First-principles data

| Formula | Space group | System | Theory | Computed E_g [eV] |
|---|---|---|---|---|
| Sr₂HfPtO₆ | C2/m | pressure: 5 GPa | LDA | 1.75 |